At the PBEsol level, Ba2Mg4Sn3Ge [P-4m2] shows a density of electronic states g(E) within roughly 0.4 eV on either side of the Fermi level of 0.277 states/eV per atom. At the r²SCAN+D3(BJ) level, CuGeP2 [I-42d, tetragonal] shows a V/N of 18.3 Å³/atom. According to r2SCAN, a neutral Ru-on-Al antisite (Ru(Al)) (next to 4 Al, 2 Ru and 8 Ti) in Al2Ru3TaTi4 [P4mm, tetragonal] (40-atom cell) has an average outward relaxation of the first-neighbor shell around the defect of -0.030 Å and a largest atomic shift in the host crystal of 0.056 Å. According to WC, GeSi8C [Cm] has a density of electronic states g(E) within roughly 0.4 eV on either side of the Fermi level of 0.085 states/eV per atom. At the LDA level, a sheet of SeTe2 [R3m, rhombohedral] (1 layer) shows a directionally averaged hole effective mass (harmonic mean) of 0.613 m_e. At the PET-OMat-S (machine-learned potential) level, Pd substituting for Pt in PtAg3 [P-6m2] (1 in 9) shows a substitution energy of -0.01 eV. At the SOGGA level, a neutral V interstitial in Ba3Hf2VO9 [P-3m1] (30-atom cell, from the pure elements) (remark: doubtful: it includes the strain energy of another functional's geometry) shows a defect formation enthalpy ΔHf of 3.85 eV. At the r2SCAN level, Cd2Li3Rb3S6Zn [F222, orthorhombic] shows a V/N of 23.4 Å³/atom. At the r2SCAN level, MoIr4Rh2Ga [P4/mmm] shows a ΔHf of -0.32 eV per atom. At the r2SCAN level, B2KO6P [P-1, triclinic] shows a V/N of 10.6 Å³/atom. According to r2SCAN, Sb on the Ge site (Sb(Ge)) (next to 3 In) in Ba3Ge4In2 [C2/m, monoclinic] (1 in 12) has a unit-cell edge length a of 13.37 Å, a unit-cell parameter b of 4.517 Å, a lattice parameter c of 9.478 Å, a ⟨d⟩ from the doped site to its 3 NNs of 2.983 Å and a ΔV/V (per-atom volumes) of 1.583 %. At the HSE06 level, a (100) slab of Al2B2Ru3 [Cmmm, orthorhombic] (4.5 Å film) (remark: doubtful: it includes the strain energy of another functional's geometry) shows an E_surf of 3.09 J/m2.